Computed values

Cd3SnTe4 in I-42m
functional: HSE06
theoretical minimum direct band gap: 2.017 eV
hole effective mass mh* harmonically averaged over directions: 0.610 m_0